{"formula": "amorphous In-Ga-Zn oxide (In:Ga:Zn = 2:3:1)", "case": "Ga atom (bonded to 5 O; 2.68 Å from the defect) at interstitial H (charge -1; as a hydroxyl; nearest metals Zn at 2.4 Å, In at 2.5 Å, In at 2.5 Å, Ga at 2.7 Å and Ga at 2.7 Å)", "xc": "r2SCAN", "remark": "not checked against measurements; a learned potential made the glass; metals trap two of the electrons, and in HSE06 such forms are almost never as stable as charge +1; without the cell's charged background, about 0.2 eV higher per unit of positive charge; with the core hole its sign may differ", "Ga 1s binding energy shift in the initial-state approximation, relative to the Ga mean in the pristine film [eV]": 0.60, "change in the atom's initial-state Ga 1s binding energy on introducing the defect [eV]": 0.19}
{"formula": "a-Ga-Zn-O (cation ratio Ga:Zn = 5:1)", "case": "Ga atom (bonded to 4 O; 3.19 Å from the defect) at an O vacancy (charge 0; the missing O was bonded to 3 Ga; nearest metals Ga at 1.6 Å, Ga at 1.7 Å, Ga at 2.3 Å, Ga at 3.2 Å and Ga at 3.3 Å)", "xc": "r2SCAN", "remark": "not checked against measurements; a learned potential made the glass; includes a lasting rearrangement of the glass; with the core hole its sign may differ", "Ga 1s binding energy shift in the initial-state approximation, relative to the Ga mean in the pristine film [eV]": 0.16, "change in the atom's initial-state Ga 1s binding energy on introducing the defect [eV]": 0.12}
{"formula": "amorphous In-Ga-Zn-O (In:Ga:Zn = 1:2:1)", "case": "Ga atom (bonded to 4 O; 3.62 Å from the defect) at an O vacancy holding two H (charge 0; as two H on metals; the missing O was bonded to 1 In, 1 Ga and 1 Zn; nearest metals Zn at 1.8 Å, Ga at 2.1 Å, In at 2.6 Å, Ga at 3.1 Å and Ga at 3.2 Å)", "xc": "r2SCAN", "remark": "not checked against measurements; a learned potential made the glass; with the core hole its sign may differ", "Ga 1s binding energy shift in the initial-state approximation, relative to the Ga mean in the pristine film [eV]": -0.28, "change in the atom's initial-state Ga 1s binding energy on introducing the defect [eV]": -0.13}
{"formula": "a-In-Ga-O (cation ratio In:Ga = 2:1)", "case": "Ga atom (neighbours O at 1.90, 1.97, 2.00, 2.00, 2.03 and 2.03 Å; nearest metal In at 2.87 Å), quenched, defect-free, sample ID 3", "xc": "r2SCAN", "remark": "not checked against measurements; a learned potential made the glass", "Ga 1s binding energy shift in the initial-state approximation, relative to the Ga mean in the pristine film [eV]": -0.70}
{"formula": "amorphous In-Ga-Zn oxide (In:Ga:Zn = 1:4:1)", "case": "Ga atom (bonded to 5 O; to 4 O without the defect; 2.94 Å from the defect) at an O vacancy (charge +2; the missing O was bonded to 3 Ga; nearest metals Ga at 2.4 Å, Ga at 2.8 Å, Ga at 2.9 Å, Ga at 3.2 Å and Ga at 3.3 Å)", "xc": "r2SCAN", "remark": "not checked against measurements; a learned potential made the glass; includes a lasting rearrangement of the glass; without the cell's charged background, about 0.2 eV higher per unit of positive charge; with the core hole its sign may differ", "Ga 1s binding energy shift in the initial-state approximation, relative to the Ga mean in the pristine film [eV]": 0.14, "change in the atom's initial-state Ga 1s binding energy on introducing the defect [eV]": 0.08}
{"formula": "amorphous In-Ga-Zn-O (In:Ga:Zn = 3:2:1)", "case": "Ga atom (bonded to 4 O; 2.79 Å from the defect) at interstitial H (charge +1; as a hydroxyl; nearest metals Ga at 2.4 Å, Zn at 2.5 Å, Ga at 2.8 Å, Zn at 2.9 Å and Ga at 3.1 Å)", "xc": "r2SCAN", "remark": "not checked against measurements; a learned potential made the glass; without the cell's charged background, about 0.2 eV higher per unit of positive charge; with the core hole its sign may differ", "Ga 1s binding energy shift in the initial-state approximation, relative to the Ga mean in the pristine film [eV]": 0.35, "change in the atom's initial-state Ga 1s binding energy on introducing the defect [eV]": -0.10}
{"formula": "a-In-Ga-O (cation ratio In:Ga = 1:2)", "case": "Ga atom (bonded to 5 O; to 4 O without the defect; 3.94 Å from the defect) at an O vacancy holding one H (charge +1; as H on metal; the missing O was bonded to 2 In and 2 Ga; nearest metals Ga at 1.9 Å, In at 2.1 Å, In at 2.3 Å, Ga at 2.5 Å and Ga at 3.7 Å)", "xc": "r2SCAN", "remark": "not checked against measurements; a learned potential made the glass; the structure isn't a minimum in HSE06; without the cell's charged background, about 0.2 eV higher per unit of positive charge; with the core hole its sign may differ", "Ga 1s binding energy shift in the initial-state approximation, relative to the Ga mean in the pristine film [eV]": 0.11, "change in the atom's initial-state Ga 1s binding energy on introducing the defect [eV]": -0.07}
{"formula": "a-In-Ga-O (cation ratio In:Ga = 1:5)", "case": "Ga atom (bonded to 4 O; 3.75 Å from the defect) at interstitial H (charge -1; as H on metal; nearest metals Ga at 1.6 Å, Ga at 2.9 Å, In at 3.4 Å, In at 3.4 Å and Ga at 3.5 Å)", "xc": "r2SCAN", "remark": "not checked against measurements; a learned potential made the glass; usually not the lowest form at this charge; without the cell's charged background, about 0.2 eV higher per unit of positive charge; with the core hole its sign may differ", "Ga 1s binding energy shift in the initial-state approximation, relative to the Ga mean in the pristine film [eV]": -0.41, "change in the atom's initial-state Ga 1s binding energy on introducing the defect [eV]": 0.03}